Calculated properties

LaPd6Au5 in Immm; DFT-r2SCAN; lightness (L*): 78; CIELAB a*: 2; color parameter b*: 0.00; C* (CIELAB color): 2